beta-Si$_3$N$_4$, Hf$_{Si}$-B$_{Si}$ complex, 0 charge state, slightly distorted from Cs to C1 symmetry by PBEsol at r2SCAN's lattice => average B–N bond length over 3 bonds to the defect B 1.563 angstrom
wurtzite GaN, F$_{N}$-B$_{Ga}$ complex, Cs-symmetric defect, net charge +2 by HSE06 at r2SCAN's lattice => average B–N bond length over 3 bonds to the defect B 1.527 angstrom, average F–Ga bond length over 3 bonds to the defect F 2.100 angstrom